Simulation summary

## HgNpCl3 in P-1
r2SCAN+rVV10 shifted to the HSE06 gap results
refractive index at long wavelengths: 2.04
electronic permittivity: 4.14
refractive index at 589 nm: 2.12
birefringence at long wavelengths: 0.118
birefringence at 589 nm: 0.159
Abbe number: 13

## Ag2MgP2S6 in C2/c
r2SCAN+rVV10 shifted to the HSE06 gap results
refractive index at long wavelengths: 2.44
electronic permittivity: 5.95
refractive index at 589 nm: 2.56
birefringence at long wavelengths: 0.308
birefringence at 589 nm: 0.357
Abbe number: 16

## Sm3OsO7 in Cmcm
r2SCAN shifted to the HSE06 gap results
refractive index at long wavelengths: 2.22
electronic permittivity: 4.91
refractive index at 589 nm: 2.35
birefringence at long wavelengths: 0.101
birefringence at 589 nm: 0.214
onset of direct absorption at 1 per μm: 2.64 eV

## AuIn5S8 in F-43m
r2SCAN shifted to the HSE06 gap results
refractive index at long wavelengths: 2.76
electronic permittivity: 7.61
refractive index at 589 nm: 3.11
onset of direct absorption at 1 per μm: 0.76 eV
computed onset above band gap: 0.15 eV
onset of direct absorption at 10 per μm: 2.47 eV

## LiBi3O4Br2 in Amm2
r2SCAN shifted to the HSE06 gap results
refractive index at long wavelengths: 2.25
electronic permittivity: 5.05
refractive index at 589 nm: 2.34
birefringence at long wavelengths: 0.120
birefringence at 589 nm: 0.137
Abbe number: 19

## Rb3(SeO4)2 in C2
r2SCAN shifted to the HSE06 gap results
refractive index at long wavelengths: 1.80
electronic permittivity: 3.23
refractive index at 589 nm: 2.86
birefringence at long wavelengths: 0.451
birefringence at 589 nm: 2.625
onset of direct absorption at 1 per μm: 2.12 eV

## GaV2Cl6 in C2/m
r2SCAN+U+rVV10 shifted to the HSE06 gap results
refractive index at long wavelengths: 2.16
electronic permittivity: 4.67
refractive index at 589 nm: 2.73
birefringence at long wavelengths: 0.467
birefringence at 589 nm: 1.126
onset of direct absorption at 1 per μm: 1.76 eV

## Sc3CrS6 in R-3
r2SCAN shifted to the HSE06 gap results
refractive index at long wavelengths: 2.80
electronic permittivity: 7.85
refractive index at 589 nm: 3.47
birefringence at long wavelengths: 0.024
birefringence at 589 nm: 0.225
onset of direct absorption at 1 per μm: 1.98 eV

## BiAlSe in P21/m
r2SCAN+rVV10 shifted to the HSE06 gap results
refractive index at long wavelengths: 3.09
electronic permittivity: 9.55
refractive index at 589 nm: 3.58
birefringence at long wavelengths: 0.434
birefringence at 589 nm: 0.380
onset of direct absorption at 1 per μm: 1.15 eV

## CaAu2F8 in P4/mcc
r2SCAN shifted to the HSE06 gap results
refractive index at long wavelengths: 1.60
electronic permittivity: 2.56
refractive index at 589 nm: 1.62
birefringence at long wavelengths: 0.090
birefringence at 589 nm: 0.097
Abbe number: 43

## lithium manganese silicate in Pmn21
r2SCAN+U shifted to the HSE06 gap results
refractive index at long wavelengths: 1.68
electronic permittivity: 2.81
refractive index at 589 nm: 1.69
birefringence at long wavelengths: 0.016
birefringence at 589 nm: 0.018
Abbe number: 54

## Ce3PuN6 in P-1
r2SCAN shifted to the HSE06 gap results
refractive index at long wavelengths: 3.05
electronic permittivity: 9.29
refractive index at 589 nm: 3.69
birefringence at long wavelengths: 0.247
birefringence at 589 nm: 0.376
onset of direct absorption at 1 per μm: 2.04 eV